We ran OFR2 on ordered Ba0.25Ca0.75Pd2 (space group P3m1, #156) and found that its density of states within about 0.4 eV of the Fermi level is 0.411 states/eV per atom.

We ran PBEsol on a neutral Ti vacancy in Ti3In (space group Pm-3n) (32-atom cell) and found that its density of states within about 0.4 eV of the Fermi level is 1.371 states/eV per atom.

We ran LDA on Pb substituting for Mg (next to 12 Mg) in Mg7Au (space group Fm-3m) (1 in 56) (remark: doubtful) and found that its density of states within about 0.4 eV of the Fermi level is 0.469 states/eV per atom.

When the Sn_Nb defect in Na2NbF6 (space group P4_2/mnm, #136) (1 of 4 replaced) is calculated with r2SCAN+D3(BJ)-ATM, the density of states within about 0.4 eV of the Fermi level is 0.651 states/eV per atom.

We ran HSE06+D3 on a 2D sheet of PbZnSeTe (space group P3m1, #156) (3-layer-thick film) and found that its cleavage energy is 0.31 J/m².

We ran r2SCAN on the Zr_V defect in VCoSi (space group P6_3mc, #186) (1 of 12 replaced) and found that its lattice constant a is 3.854 Å, its lattice constant c is 5.790 Å, its mean distance from the doped site to its 14 nearest neighbours is 2.767 Å and its change in volume per atom is 2.213 %.

We ran HSE06 on the (11-20) surface plane of CdAlSbS (space group R3m, #160) (4.3 Å thick) and found that its electron affinity is 3.07 eV.

We ran r2SCAN on Mg2YPd4Al (space group R-3m, #166) and found that its lattice constant a is 4.543 Å and its lattice constant c is 22.71 Å.

We ran PBEsol on a neutral Zr-on-Pd antisite in Zr2RuPd (space group P4/mmm) (32-atom cell, from the pure elements) and found that its formation energy is 1.74 eV.

When the (1 1 0) surface plane of Co4CuGa5 (space group P4/mmm, #123) (6.0 Å thick) is calculated with r2SCAN+rVV10, the density of states within about 0.2 eV of the Fermi level is 0.527 states/eV per atom, the spin polarisation near the Fermi level is -15.97 % and the largest spin moment on one atom is 1.644 μB.

When a 2D sheet of Ga2S2Te (space group R-3m, #166) (1-layer-thick film) is calculated with rVV10, the density of states within about 0.2 eV of the Fermi level is 0.295 states/eV per atom.

When ordered InSbSe0.25S0.75 (space group Cm, #8) is calculated with rev-vdW-DF2, the formation energy is -0.34 eV per atom.

When the Ca_Sr defect (3-fold site) in Sr2ZnAsBi (space group P-1, #2) (1 of 12 replaced) is calculated with vdW-DF-cx (remark: doubtful: it includes the strain energy of another functional's geometry), the substitution energy is 0.22 eV.

When the (0 0 1) surface plane of monoclinic Ni3Se4 (15.8 Å thick) is calculated with r2SCAN, the mean distance to the nearest neighbour is 2.347 Å, the distance between the film's outermost nuclei is 15.25 Å and the shortest distance between two atoms is 2.248 Å.

When Ba2AuO2Br (space group R-3m, #166) is calculated with SevenNet-l3i5 (machine-learned potential), the lowest optical phonon at the zone centre (negative if imaginary) is 34.69 cm⁻¹.

We ran r2SCAN on the Hf_Ta defect in TaRu3Al2 (space group P4/mmm, #123) (1 of 4 replaced) (remark: doubtful) and found that its substitution energy is -0.15 eV.

When the (10-10) surface plane of LaRhIn (space group P-62m, #189) (6.5 Å thick) is calculated with PBEsol, the surface energy is 1.15 J/m².

We ran r2SCAN on the V_As^0 defect in B2 UAs (32-atom supercell) and found that its density of states within about 0.4 eV of the Fermi level is 1.078 states/eV per atom, its spin polarisation near the Fermi level is 90.96 %, its net spin moment of the cell is 50.7 μB and its largest spin moment on one atom is 2.717 μB.

When the (1 1 0) surface plane of CrFeSb4 (space group P2/m, #10) (11.1 Å thick) is calculated with HSE12s (remark: doubtful: it includes the strain energy of another functional's geometry), the surface energy is -0.04 J/m².

When the Sn_As defect in Sr3As2 (space group C2/m, #12) (1 of 14 replaced) is calculated with HSE06, the net spin moment of the cell is 1 μB and the largest spin moment on one atom is 0.505 μB.

When Fe2Co5Ni4Pd (space group C2/m, #12) is calculated with PBEsol, the volume is 10.9 Å³ per atom.

When the (11-20) surface plane of HfAgZn (space group P-6m2, #187) (9.0 Å thick) is calculated with HSE06 (remark: doubtful: it includes the strain energy of another functional's geometry), the surface energy is 1.56 J/m².

We ran MACE-MPA-0 (machine-learned potential) on Ti3Zr2C2N3 (space group C2/m) and found that its lowest optical phonon at the zone centre (negative if imaginary) is 134.7 cm⁻¹.

When the (11-20) surface plane of LiTaO2 (space group P6_3/mmc, #194) (7.2 Å thick) is calculated with r2SCAN, the ionization energy is 3.11 eV.

When FePSe (space group P2_1/c, #14) is calculated with HSE12s, the computed widest gap near the Fermi level is 0.688 eV.

We ran PBEsol on the In_Ti defect (15-fold site) in Ti5Si3 (space group P6_3/mcm, #193) (1 of 20 replaced) and found that its substitution energy is 1.78 eV.

We ran r2SCAN on the V_Y^0 defect (next to 2 C and 1 N) in Y8C3N (space group R-3m, #166) (24-atom supercell) and found that its density of states within about 0.4 eV of the Fermi level is 0.672 states/eV per atom.

When Nb substituting for Mo in Mo3Al2C (space group P4132) (1 in 12) is calculated with r2SCAN+SOC (remark: doubtful: the cells may differ in a second way, such as a distortion that only some of them made, so their differences needn't come from the stated change), the density of states within about 0.4 eV of the Fermi level is 0.578 states/eV per atom.

We ran r2SCAN on the Si_P defect (next to 4 Al) in ordered In0.25Ga0.25Al0.5P (space group P222_1, #17) (1 of 16 replaced) (remark: doubtful) and found that its net spin moment of the cell is 0.285 μB and its largest spin moment on one atom is 0.077 μB.

We ran LDA on Sc3SiTe2 (space group C2/m, #12) and found that its density of states within about 0.4 eV of the Fermi level is 0.425 states/eV per atom.

When the (1 0 0) surface plane of ScTiN (space group Pnma, #62) (8.0 Å thick) is calculated with r2SCAN (remark: doubtful: the cells may differ in a second way, such as a distortion that only some of them made, so their differences needn't come from the stated change), the density of states within about 0.2 eV of the Fermi level is 0.847 states/eV per atom.

We ran optB88-vdW on the (110) surface of Sr2Ca2Mg (space group I4/mmm) (14.7 Å film) and found that its density of states within about 0.2 eV of the Fermi level is 1.049 states/eV per atom.